Compound	Symmetry	System	Theory	Remark	Result
Si(100)-(2×1):F with one F per dimer atom	-	etch step F2(g) → F (on a further Si) + F (on the site's neighbour Si and the site's own Si), with the surface's Si-Si (the named bond) parted (the first reaction of F2 near the Si-Si back bond of (*Si)2(*SiF)SiF; biaxially strained by -2%), simulation cell of 1.14 nm²	transition-state theory on HSE06-D3(BJ)//r²SCAN+rVV10	r2SCAN+rVV10 missed its lab check on barriers; another bond may react more easily; its electronic state is in doubt	log10 of the forward rate per vacant site (s⁻¹) from the gas at a reactant partial pressure of 1 Torr and 25 °C 2.4; log10 of the forward rate per vacant site (s⁻¹) from the gas at a reactant partial pressure of 1 Torr and 250 °C 2.9; log10 of the forward rate per vacant site (s⁻¹) from the gas at a reactant partial pressure of 1 Torr and 600 °C 3.3
interstitial F in amorphous In-Ga-Zn oxide (In:Ga:Zn = 4:1:1)	-	mean over sites	DFT-HSE06	a learned potential made the glass; not checked against measurements; a lower hop is often missed; one hop doesn't show how mobile it is	lowest single-hop migration barrier of F, charge -1 0.99 eV
aqueous cleavage of the Ge-Si bond of Ge(OH)2-Si on an edge of a ten-atom cage cut from silicon and capped with H, as on a (100) face, with Si elsewhere (a cluster model of SiGe) by OH⁻	-	3 additional explicit H₂O, etchant at 1 mol L⁻¹, associative reaction path	PBE0-D3(BJ)/SMD//B3LYP-D4	this method missed its lab check	free energy of the pre-reaction complex with respect to the isolated reactants at 25 °C -2.6 kJ mol⁻¹; Gibbs energy of activation Δ‡G for TS1 measured from the isolated reactants (formation of the Ge-O bond, 25 °C) 40.0 kJ mol⁻¹; ΔG of the first intermediate (adduct) vs. separated reactants at 25 °C 34.2 kJ mol⁻¹; ΔG(IM2) relative to isolated reactants (bond cleaved, new group on central atom, T = 25 °C) 41.3 kJ mol⁻¹; ΔG‡ for H transfer via TS3 measured from the separated reactants at 25 °C 67.1 kJ mol⁻¹; Gibbs free energy change from the separated reactants to the product complex at 25 °C 15.3 kJ mol⁻¹
W substituting for Ti at the coincidence interface of C54 TiSi2(001) with Si-terminated 3C-SiC(111)	-	one solute atom per 0.59 nm², matched at 3:7 surface cells, rotated by 10.7°, SiC strained by 1.6% and 1%, with a the shortest axis and c the longest	RPBE	not checked against measurements; an idealized interface, with no sites tried inside the SiC	solute segregation energy to the energetically preferred site from a substitutional site in bulk TiSi<sub>2</sub> (negative if bound) 0.01 eV
bare Ge(100), with buckled dimers (p(2×2))	-	band of the rock of CH3 bonded to N (the 3rd highest in wavenumber of 4 such; one mode per cell) at the reacting site after the step SiMe3(NMe2) → SiMe3* + NMe2*, 1.3 nm² cell	DFT-PBEsol	the product may have lower forms	harmonic frequency ω 1055 1/cm
α-cristobalite SiO2(101) with 4.9 single silanols per nm²	-	reaction O-ZnMe* + O3 → O-Zn(OOOMe)* (oxidant's insertion; following O-H* + ZnMe2 → O-ZnMe* + CH4; the grafted Zn is bonded to one O of the surface), 1.63 nm² cell	r²SCAN+rVV10	not checked against measurements	reaction energy with the separated reactants as the zero of energy, to the product -2.77 eV
loss of H⁺ and H<sub>2</sub>O from the neutral complex [TeF(OH)<sub>3</sub>(H<sub>2</sub>O)] to form [TeOF(OH)<sub>2</sub>]⁻ in water	-	-	PBE0-D3(BJ)/SMD//B3LYP-D4 with 12 explicit outer waters	the same calculation in ωB97M-V/SMD missed its lab check; the method's mean absolute error on like measurements is 2.2 log units; a species may have a lower form	acidity constant pK_a at 25 °C 2.3
reaction of adsorbed Zn(C<sub>2</sub>H<sub>5</sub>)<sub>2</sub> with adsorbed WCl<sub>6</sub> to form adsorbed Zn(C<sub>2</sub>H<sub>5</sub>)<sub>2</sub>Cl and WCl<sub>5</sub> on W(110)	-	-	optB88-vdW//rev-vdW-DF2	the same calculation in rev-vdW-DF2 missed its lab check; only an estimate, as no saddle converged	reaction barrier referenced to the separately adsorbed reactants 0.53 eV
amorphous Ga-Zn oxide (Ga:Zn = 5:1)	-	O atom (bonded to 4 Ga; 3.01 Å from the defect) at an O vacancy (charge 0; the missing O was bonded to 3 Ga; nearest metals Ga at 1.6 Å, Ga at 1.7 Å, Ga at 2.1 Å, Zn at 2.8 Å and Ga at 3.0 Å)	DFT-r2SCAN	not checked against measurements; a learned potential made the glass; with the core hole its sign may differ	initial-state O 1s core-level binding energy shift relative to the O average in the defect-free film 0.20 eV; initial-state chemical shift of the O 1s XPS binding energy from the same atom's defect-free value -0.13 eV
slab model of the orthorhombic Pca21 HfO<sub>2</sub> (001) surface (free-standing, 6 cation layers)	-	polar axis along c, 1×2 cell, F⁻ adsorption on the positive face and F-for-O substitution on the negative face, 1 of each per 52 Å² cell	one-shot HSE06 on r²SCAN+rVV10 orbitals and geometries	not checked against measurements; includes the effect of the field from its faces' net charge; rough, as the bare film leaves this phase	surface charge-pair formation energy E<sub>f</sub> with respect to the clean film (per pair, HF in, H<sub>2</sub>O out, favorable if negative) 0.091 eV
ZrB<sub>2</sub>	P6/mmm	Pd<sub>B</sub>, element-rich limits at μ<sub>i</sub> = μ<sub>i</sub>(pure element) or where a vacancy formation energy reaches zero, other compounds neglected	optB86b-vdW on r²SCAN geometries	not checked against measurements; may not be converged with the cell's size	dissolution energy of Pd from bulk Pd (Zr-rich) 2.39 eV; dissolution energy of Pd from bulk Pd (B-rich) 3.97 eV
O at an interstitial site in amorphous In-Ga-Zn oxide (In:Ga:Zn = 1:4:1 at. ratio)	-	where, in charge state 0, a peroxide bond joins an O lying 1.94 Å from Ga and 2.22 Å from In to an O lying 1.93 and 2.27 Å from two Ga atoms	DD-PBE0	a learned potential made the glass; not checked against measurements, and a related check on crystals missed; a single hole may be bound too weakly; one site in one model; a lower form of another sort isn't counted	correlation energy U including structural relaxation -0.52 eV
Ga<sub>2</sub>O<sub>3</sub> in the amorphous state	-	O atom (bonded to 3 Ga; 2.65 Å from the defect) at an O vacancy with one H 3.0 Å away (charge -1; as H on metal; the missing O was bonded to 3 Ga; the metals nearest to the vacant site are Ga at 1.0 Å, Ga at 1.8 Å, Ga at 2.5 Å, Ga at 3.0 Å and Ga at 3.2 Å)	DFT-r2SCAN	such values missed their lab check; a learned potential made the glass; metals trap two of the electrons; includes a lasting rearrangement of the glass	¹⁷O quadrupolar coupling constant C_Q 3.60 MHz; η (EFG) 0.27
amorphous phase of In-Ga-Zn-O with 3:1:1 cation stoichiometry	-	In atom (bonded to 4 O; 2.95 Å from the defect) at interstitial H (charge -1; as H on metal; nearest metals In at 1.9 Å, In at 2.2 Å, Ga at 2.8 Å, Zn at 2.9 Å and In at 2.9 Å)	DFT-r2SCAN	such values missed their lab check, which had only other elements; a learned potential made the glass; usually not the lowest form at this charge	QCC C_Q for In-115 208 MHz; η (EFG) 0.50
wurtzite ZnO(10-10) bearing 11.9 F per nm² after fluorination	-	surface Zn atom (bonded to 2 O and 2 F, and to Cl of the adsorbate; 2.6 Å below the adsorbate-free surface's top heavy atom) beside intact adsorbed MoO2Cl2, adsorption density 0.75 nm⁻²	PBEsol ΔSCF on r²SCAN+rVV10 geometries	its lab check passed, but had no case like this; the surface is metastable, as it has a lower form; partly dissociated, with a bond stretched by over 18%; at best metastable, as a reacted form is lower; a bond of the surface opens	Zn 2p3/2 chemical shift referenced to the substrate's own Zn 2p3/2 line 0.47 eV
gaseous OsS	-	name: osmium monosulfide	G0W0@ωB97X-D3(BJ)//ωB97X-D3(BJ)	not checked against measurements	BE of occupied level 7 (levels counted from the highest, degeneracies grouped) 12.2 eV; BE of occupied level 8 (levels counted from the highest, degeneracies grouped) 12.5 eV; BE of occupied level 9 (levels counted from the highest, degeneracies grouped) 20.4 eV; BE of occupied level 10 (levels counted from the highest, degeneracies grouped) 21.2 eV